* (11-20)-oriented rhombohedral BrCdNZn surface (R3m, No. 160), 6.9 Å thin film: SCAN (remark: doubtful: it includes the strain energy of another functional's geometry) surface energy 0.16 J/m2
* (110)-oriented tetragonal CoNi surface (P4/mmm, No. 123), 5.2 Å thin film: PET-OMat-S (machine-learned potential) surface energy 2.54 J/m2
* (110)-oriented orthorhombic CoFe3Ni2 surface (Pmmm, No. 47), 4.1 Å thin film: MEAM (force field) surface energy 2.00 J/m2
* (10-11)-oriented trigonal titanium dioxide surface (P3121, No. 152), 7.8 Å thin film: MACE-MPA-0 (machine-learned potential) surface energy 0.31 J/m2; vs measured: TiO2 (rutile, P42/mnm): mean surface energy = 2.2 J/m² (surface enthalpy)
* (11-20)-oriented trigonal cadmium germanium nitride surface (P3m1, No. 156), 8.2 Å thin film: PET-OMAD-S (machine-learned potential) surface energy 0.67 J/m2
* (001)-oriented monoclinic Ge3Sn4 surface (C2/m, No. 12), 6.2 Å thin film: DFT (PBE) surface energy 0.25 J/m2
* Mo3CrN4 (P-6m2), (11-20) surface, 5.6 Å film: SevenNet-l3i5 (machine-learned potential) surface energy 1.86 J/m2
* (10-10)-oriented hexagonal InY2 surface (P63/mmc, No. 194), 4.6 Å thin film: DFT (PBE) (remark: doubtful: it includes the strain energy of another functional's geometry) surface energy 1.16 J/m2
* (11-20)-oriented trigonal ordered Cd0.5Zn0.5S surface (P3m1, No. 156), 7.9 Å thin film: Stillinger-Weber (force field) surface energy 1.01 J/m2
* (0001)-oriented hexagonal Cu3Sn surface (P63/mmc, No. 194), 6.3 Å thin film: BLYP (remark: doubtful: it includes the strain energy of another functional's geometry) surface energy 0.28 J/m2
* Ni2AsBi (P-6m2), (11-20) surface, 5.7 Å film: DFT (r2SCAN) surface energy 0.91 J/m2
* stishovite (SiO2) (P42/mnm), (001) surface, 6.7 Å film: DFT (LDA) surface energy 3.29 J/m2; vs measured: SiO2 (amorphous): mean surface energy = 0.259 J/m² (296 K, surface enthalpy, dried precipitated silica gel, heat of solution calorimetry)
* (100)-oriented beta-gallium oxide surface (C2/m, No. 12), 6.0 Å thin film: PBE+D3 (remark: doubtful: it includes the strain energy of another functional's geometry) surface energy 0.64 J/m2
* (100)-oriented orthorhombic ordered Ta0.5Nb0.5Sb surface (Imm2, No. 44), 3.7 Å thin film: DFT (PBEsol) surface energy 1.50 J/m2
* (11-20)-oriented trigonal ordered Sc0.5In0.5N surface (P3m1, No. 156), 5.3 Å thin film: PET-OMAD-S (machine-learned potential) surface energy 1.55 J/m2
* (11-20)-oriented rhombohedral CHfNTa surface (R3m, No. 160), 9.5 Å thin film: rev-vdW-DF2 (remark: doubtful: it includes the strain energy of another functional's geometry) surface energy 3.34 J/m2
* (110)-oriented tetragonal Al2GaP4Sc surface (P4/mmm, No. 123), 7.7 Å thin film: DFT (LDA) (remark: doubtful: it includes the strain energy of another functional's geometry) surface energy 0.81 J/m2
* (010)-oriented monoclinic AlGaIn2P4 surface (Cm, No. 8), 10.1 Å thin film: DFT (PBE) surface energy 0.67 J/m2
* (010)-oriented orthorhombic InN6Sc5 surface (Cmmm, No. 65), 13.7 Å thin film: DFT (PBE) surface energy 1.14 J/m2
* (110)-oriented cubic GaMgNi2 surface (Fm-3m, No. 225), 4.1 Å thin film: MACE-MPA-0 (machine-learned potential) surface energy 1.04 J/m2
* (110)-oriented B2 potassium chloride surface, 7.9 Å thin film: DFT (r2SCAN) surface energy 0.24 J/m2; vs measured: KCl (Fm-3m): mean surface energy = 0.11 J/m² (298 K)
* (010)-oriented monoclinic ordered Sr0.6Ca0.4O surface (C2/m, No. 12), 7.0 Å thin film: DFT (LDA) surface energy 1.39 J/m2
* (11-20)-oriented rhombohedral CHfNNb surface (R3m, No. 160), 9.6 Å thin film: DFT (PBE) surface energy 2.76 J/m2
* (110)-oriented B2 ruthenium aluminide surface (Pm-3m, No. 221), 4.2 Å thin film: DFT (r2SCAN) (remark: doubtful: it includes the strain energy of another functional's geometry) surface energy 2.54 J/m2
* (100)-oriented orthorhombic ordered Zr0.5Ti0.5O2 surface (Pmn21, No. 31), 3.9 Å thin film: PBE+U (remark: doubtful: it includes the strain energy of another functional's geometry) surface energy 0.46 J/m2
* (11-20)-oriented rhombohedral ordered InP0.5As0.5 surface (R-3m, No. 166), 3.9 Å thin film: DFT (PBEsol) surface energy 0.56 J/m2
* Hg2AsI (R3m), (11-20) surface, 4.5 Å film: DFT (PBEsol) surface energy 0.08 J/m2
* (100)-oriented tetragonal GaGeMn surface (P4/nmm, No. 129), 7.9 Å thin film: SevenNet-l3i5 (machine-learned potential) surface energy 0.75 J/m2
* (11-20)-oriented hexagonal Co2Fe surface (P-6m2, No. 187), 4.9 Å thin film: PET-OMat-S (machine-learned potential) surface energy 2.42 J/m2
* NbP (I41md), (110) surface, 3.5 Å film: DFT (r2SCAN) (remark: doubtful: it includes the strain energy of another functional's geometry) surface energy 2.14 J/m2
* MgCd4Se2Te3 (I-4m2), (100) surface, 4.5 Å film: vdW-DF (remark: doubtful: it includes the strain energy of another functional's geometry) surface energy 0.30 J/m2
* (010)-oriented orthorhombic ordered TaAs0.5P0.5 surface (Imm2, No. 44), 10.2 Å thin film: DFT (PBEsol) surface energy 2.83 J/m2